With r2SCAN+rVV10, we obtain for Rb2AuRhBr6 in Fm-3m, #225 a ΔE_f of -1.0 eV per atom.